Simulation summary

- orthorhombic Y2Co4AlGa3 (Amm2, #38): optB86b-vdW density of states within about 0.2 eV of the Fermi level 0.624 states/eV per atom
- perovskite KZnF3, at 5 GPa: HSE06+BSE binding energy of the lowest direct exciton 1.409 eV, energy of the lowest bright exciton 7.383 eV, refractive index at 589 nm with excitons 1.560 [observed: KZnF3 (Pm-3m) at ambient pressure: refractive index 1.53 (at 589 nm)]
- cubic VIr3 (Pm-3m, #221): WC (remark: without LO-TO splitting) top optical phonon 184 cm⁻¹
- CuCdGaS3 (Cm): SevenNet-l3i5 (machine-learned potential) volume 21 Å³ per atom